DFT results

Compound, Case, Method, Remark, "ΔS_subl (T = 298 K, P = 1 bar) [J/(mol K)]"
reaction 2 SnCl2(s) = Sn2Cl4(g), "chain structure, space group Pnma, 4 formula units per primitive cell", rev-vdW-DF2, "this method missed its lab check on differences between like compounds; probably too high, as the crystal has no thermal expansion or disorder; the crystal's vibrations may need more k-points", 198
solid Al(acac)3, "molecular crystal, space group P21/c, 4 formula units per primitive cell", rev-vdW-DF2, "this method missed its lab check on differences between like compounds; probably too high, as the crystal has no thermal expansion or disorder; a very soft mode may overstate the entropy and pressure", 294
sublimation Al2(C5H10N)2H4(s) → Al2(C5H10N)2H4(g) (C5H10N has SMILES C1CC[N-]CC1), P21/c molecular crystal with 2 formula units in the primitive unit cell, rev-vdW-DF2, "this method missed its lab check on differences between like compounds; probably too high, as the crystal has no thermal expansion or disorder; a very soft mode may overstate the entropy and pressure", 213
W(C6H6)2 in the solid state, "molecular crystal, space group Pa-3, 4 formula units per primitive cell, hypothetical packing copied from the Cr analogue", rev-vdW-DF2, "this method missed its lab check on differences between like compounds; probably too high, as the crystal has no thermal expansion or disorder; the crystal wasn't fully relaxed", 176